First-principles data

Within PBE, the (110) surface of half-Heusler MnCoSb (space group F-43m) (8.2 Å film) is found to have a nearest-neighbor distance averaged over all atoms of 2.451 Å, a slab thickness between the outermost nuclei of 6.537 Å and a minimum atomic pair distance r$_{min}$ of 2.318 Å.
Within PBEsol, the (010) surface of PtNiGeSi (space group P21/m) (5.3 Å film) is found to have a nearest-neighbor distance averaged over all atoms of 2.310 Å, a slab thickness between the outermost nuclei of 3.574 Å and a minimum atomic pair distance r$_{min}$ of 2.240 Å.
A (100)-oriented surface of orthorhombic CaZrO$_{3}$ (space group Pnma, #62) (t$_{film}$ = 5.8 Å) was studied in PBE, where its nearest-neighbor distance averaged over all atoms equals 2.051 Å, its slab thickness between the outermost nuclei equals 4.755 Å and its minimum atomic pair distance r$_{min}$ equals 1.953 Å.
A thin film exposing the (11$\bar{2}$0) face of CaPbTe$_{2}$ (film thickness ~9 Å, {110}-oriented with respect to the parent cubic axes, S in place of the outermost Te) was studied in PBEsol, where its nearest-neighbor distance averaged over all atoms equals 2.832 Å, its height difference Δz between the highest and lowest atoms equals 6.279 Å and its nearest-neighbour distance from a substitution site to the rest of the slab equals 2.714 Å.
Within PBEsol, a (110)-oriented surface of VFe$_{2}$Al (space group Fm$\bar{3}$m, #225) (t$_{film}$ = 6.0 Å) (remark: doubtful) is found to have a nearest-neighbor distance averaged over all atoms of 2.376 Å, a slab thickness between the outermost nuclei of 4.408 Å and a minimum atomic pair distance r$_{min}$ of 2.350 Å.
Within PBE, a (010)-oriented surface of TiNbMo$_{2}$ (space group Imm2, #44) (t$_{film}$ = 4.5 Å) is found to have a nearest-neighbor distance averaged over all atoms of 2.580 Å, a slab thickness between the outermost nuclei of 2.268 Å and a minimum atomic pair distance r$_{min}$ of 2.578 Å.
Within PBEsol, a (100)-oriented surface of Ti$_{2}$CSi (space group Imm2, #44) (t$_{film}$ = 4.4 Å) is found to have a nearest-neighbor distance averaged over all atoms of 2.099 Å, a slab thickness between the outermost nuclei of 3.276 Å and a minimum atomic pair distance r$_{min}$ of 1.924 Å.
The (10-10) surface of HfNb2CN2 (space group P-3m1) (10.9 Å film) was studied in PBEsol, where its nearest-neighbor distance averaged over all atoms equals 2.101 Å, its slab thickness between the outermost nuclei equals 9.546 Å and its minimum atomic pair distance r$_{min}$ equals 2.006 Å.
A 2D sheet of Zr$_{3}$TiTe$_{4}$P$_{2}$ was studied in PBEsol, where its nearest-neighbor distance averaged over all atoms equals 2.660 Å, its height difference Δz between the highest and lowest atoms equals 6.598 Å, its lattice constant a equals 3.728 Å, its unit-cell edge length b equals 6.461 Å, its mean separation ⟨d⟩ between titanium and its 6 closest neighbors equals 2.648 Å and its mean separation ⟨d⟩ between zirconium and its 6 closest neighbors equals 2.734 Å.
A (001)-oriented surface of ZrTi$_{4}$N$_{5}$ (space group I4/m, #87) (t$_{film}$ = 6.5 Å) was studied in PBE, where its nearest-neighbor distance averaged over all atoms equals 2.068 Å, its slab thickness between the outermost nuclei equals 4.548 Å and its minimum atomic pair distance r$_{min}$ equals 2.008 Å.
Within PBEsol, the (100) surface of W2MoSi6 (space group C2/m) (15.7 Å film) is found to have a nearest-neighbor distance averaged over all atoms of 2.565 Å, a slab thickness between the outermost nuclei of 14.20 Å and a minimum atomic pair distance r$_{min}$ of 2.515 Å.
A 2D sheet of Hf$_{4}$Te$_{3}$Se$_{5}$ was studied in PBE, where its nearest-neighbor distance averaged over all atoms equals 2.734 Å, its height difference Δz between the highest and lowest atoms equals 3.728 Å, its lattice constant a equals 7.655 Å, its unit-cell edge length b equals 13.32 Å, its mean separation ⟨d⟩ between selenium and its 3 closest neighbors equals 2.688 Å and its mean separation ⟨d⟩ between tellurium and its 3 closest neighbors equals 2.900 Å.
A (10$\bar{1}$0)-oriented surface of wurtzite InP (space group P6$_{3}$mc, #186) (t$_{film}$ = 14.6 Å) was studied in PBE, where its nearest-neighbor distance averaged over all atoms equals 2.546 Å, its slab thickness between the outermost nuclei equals 12.67 Å and its minimum atomic pair distance r$_{min}$ equals 2.471 Å.
Within PBEsol, a (001) film of In2Sn (about 7 Å thick ({110} on the underlying tetragonal axes), with Cd for the outermost In) is found to have a nearest-neighbor distance averaged over all atoms of 3.154 Å, a height difference Δz between the highest and lowest atoms of 4.564 Å and a nearest-neighbour distance from a substitution site to the rest of the slab of 3.154 Å.
A (001)-oriented surface of ScGe (space group Cmcm, #63) (t$_{film}$ = 16.8 Å) was studied in PBEsol, where its nearest-neighbor distance averaged over all atoms equals 2.653 Å, its slab thickness between the outermost nuclei equals 15.31 Å and its minimum atomic pair distance r$_{min}$ equals 2.520 Å.
A (110)-oriented surface of Ti$_{3}$CoPd$_{2}$Ge$_{3}$ (space group Amm2, #38) (t$_{film}$ = 5.3 Å) was studied in PBE, where its nearest-neighbor distance averaged over all atoms equals 2.448 Å, its slab thickness between the outermost nuclei equals 4.979 Å and its minimum atomic pair distance r$_{min}$ equals 2.305 Å.
The (11-20) surface of NiZnSe2 (space group R-3m) (3.6 Å film) was studied in PBE, where its nearest-neighbor distance averaged over all atoms equals 2.332 Å, its slab thickness between the outermost nuclei equals 3.107 Å and its minimum atomic pair distance r$_{min}$ equals 2.319 Å.
Within PBE, the (110) surface of AlSb (space group F-43m) (17.6 Å film) is found to have a nearest-neighbor distance averaged over all atoms of 2.688 Å, a slab thickness between the outermost nuclei of 15.96 Å and a minimum atomic pair distance r$_{min}$ of 2.666 Å.
A (11$\bar{2}$0)-oriented surface of L11 NiCu (t$_{film}$ = 7.4 Å) was studied in PBEsol, where its nearest-neighbor distance averaged over all atoms equals 2.395 Å, its slab thickness between the outermost nuclei equals 6.144 Å and its minimum atomic pair distance r$_{min}$ equals 2.340 Å.
A thin film exposing the (100) face of BaSi (thickness ~7 Å, Sr replacing the outermost Ba atoms) was studied in PBEsol, where its nearest-neighbor distance averaged over all atoms equals 2.845 Å, its height difference Δz between the highest and lowest atoms equals 4.611 Å and its nearest-neighbour distance from a substitution site to the rest of the slab equals 3.230 Å.
The (010) surface of CoFe (space group Cmmm) (15.9 Å film) was studied in PBEsol, where its nearest-neighbor distance averaged over all atoms equals 2.395 Å, its slab thickness between the outermost nuclei equals 14.02 Å and its minimum atomic pair distance r$_{min}$ equals 2.346 Å.
A (0001)-oriented surface of hcp Tl (t$_{film}$ = 11.1 Å) was studied in PBE, where its nearest-neighbor distance averaged over all atoms equals 3.394 Å, its slab thickness between the outermost nuclei equals 8.089 Å and its minimum atomic pair distance r$_{min}$ equals 3.344 Å.
A 2D sheet of PdTa$_{2}$S$_{3}$Se$_{3}$ (space group Cm, #8) (1-layer) was studied in PBE+D3(BJ), where its nearest-neighbor distance averaged over all atoms equals 2.447 Å, its height difference Δz between the highest and lowest atoms equals 3.559 Å, its lattice constant a equals 3.302 Å and its unit-cell edge length b equals 18.53 Å.
A (100)-oriented surface of orthorhombic SrHfO$_{3}$ (space group Pnma, #62) (t$_{film}$ = 11.6 Å) was studied in r2SCAN, where its nearest-neighbor distance averaged over all atoms equals 2.107 Å, its slab thickness between the outermost nuclei equals 10.56 Å and its minimum atomic pair distance r$_{min}$ equals 1.924 Å.
The (11-20) surface of FeCoPt (space group P3m1) (4.0 Å film) was studied in PBEsol, where its nearest-neighbor distance averaged over all atoms equals 2.396 Å, its slab thickness between the outermost nuclei equals 2.689 Å and its minimum atomic pair distance r$_{min}$ equals 2.199 Å.
Within PBE, a (100)-oriented surface of CoNiSi$_{2}$ (space group Pmn2$_{1}$, #31) (t$_{film}$ = 7.9 Å) is found to have a nearest-neighbor distance averaged over all atoms of 2.237 Å, a slab thickness between the outermost nuclei of 6.136 Å and a minimum atomic pair distance r$_{min}$ of 2.190 Å.
A 2D sheet of monoclinic GaTe (1-layer) was studied in PBE+D3(BJ) (remark: doubtful: the k-mesh, or the interpolation on it, may be too coarse), where its nearest-neighbor distance averaged over all atoms equals 2.554 Å, its height difference Δz between the highest and lowest atoms equals 5.467 Å, its lattice constant a equals 4.199 Å and its unit-cell edge length b equals 23.25 Å.
A (100)-oriented surface of WGe$_{2}$ (space group I4/mmm, #139) (t$_{film}$ = 8.3 Å) was studied in PBEsol, where its nearest-neighbor distance averaged over all atoms equals 2.627 Å, its slab thickness between the outermost nuclei equals 6.719 Å and its minimum atomic pair distance r$_{min}$ equals 2.547 Å.
Within PBEsol, the (10-10) surface of WTiN2 (space group P-3m1) (4.9 Å film) is found to have a nearest-neighbor distance averaged over all atoms of 2.038 Å, a slab thickness between the outermost nuclei of 3.648 Å and a minimum atomic pair distance r$_{min}$ of 1.963 Å.
Within PBE, a (100)-oriented surface of HfTi$_{2}$ (space group C2/m, #12) (t$_{film}$ = 10.6 Å) is found to have a nearest-neighbor distance averaged over all atoms of 2.848 Å, a slab thickness between the outermost nuclei of 9.805 Å and a minimum atomic pair distance r$_{min}$ of 2.811 Å.
A (010)-oriented surface of Mg$_{2}$ZnO$_{3}$ (space group Immm, #71) (t$_{film}$ = 4.3 Å) was studied in PBE, where its nearest-neighbor distance averaged over all atoms equals 2.122 Å, its slab thickness between the outermost nuclei equals 2.300 Å and its minimum atomic pair distance r$_{min}$ equals 2.111 Å.
A (0001)-oriented surface of omega-phase Hf (t$_{film}$ = 10.1 Å) was studied in LDA, where its nearest-neighbor distance averaged over all atoms equals 2.821 Å, its slab thickness between the outermost nuclei equals 8.711 Å and its minimum atomic pair distance r$_{min}$ equals 2.806 Å.